Calculations on orthorhombic Ge5Si (Imm2, no. 44) (-1% uniaxial strain parallel to [100]) with GFN1-xTB (tight binding) yield a volume of 23.8 Å³/atom. Calculations on GaAl2As3 (Cm) (Cm order with 39% unlike pairs) with GFN1-xTB (tight binding) yield a shear modulus (Hill average) of 28.55 GPa, a Young's modulus (Hill average) of 74.43 GPa, a Poisson's ratio (Hill average) of 0.304, a Vickers hardness (empirical estimate) of 4.311 GPa, a longitudinal speed of sound in a polycrystal of 4.853 km/s and a transverse speed of sound in a polycrystal of 2.577 km/s.